Crystal & System & Method & Remark & Valence band top measured from that of the wurtzite phase, using anion alignment [eV] & CBM relative to wurtzite CBM (aligned at the anions) [eV] \\
\hline
layered hexagonal (held flat) ZnO with Li on 4.17% of the cation sites and compensating vacancies on 2.08% of the O sites & stress-free, one quasi-random Zn46Li2O47 cell & HSE06 on r²SCAN+rVV10 geometries & not checked against measurements & -0.03 & -0.02 \\